First-principles data

Q: What does PBE0-D3(BJ) give for the gas-phase reaction PbF4 → PbF3 + F?
A: The Pb-F distance to the leaving ligand in the reactant is 1.972 Å, the total Wiberg-Mayer bond order to the leaving ligand is 0.66, the relaxed force constant of the bond that breaks is 367 N/m, the Bader charge on the leaving ligand in the reactant is -0.60 e and the electronic dissociation energy to unrelaxed fragments is 298 kJ/mol.